DFT results

## hydroxylated monoclinic HfO2(-111) surface (2.3 terminal OH/nm², 2.3 bridging OH/nm²), surface O atom (bonded to 2 Hf, and to Al of the adsorbate; accepting an H bond from O; 0.6 Å below the adsorbate-free surface's top heavy atom) beside intact adsorbed AlEt3, coverage 0.76 per nm²
r2SCAN+rVV10 results
remark: a bond of the surface opens
shortest bond length O-Hf: 2.09 Å
longest bond length O-Hf: 2.17 Å
bond length O-Al (to the adsorbate): 1.83 Å
hydrogen-bond length from H to its acceptor (accepted from O): 1.68 Å